Task: estimate the vdW-DF2 result for AlGaO2 (space group #9).
Answer: energy of mixing from GaO and AlO in the Imm2 structure -76.18 meV/atom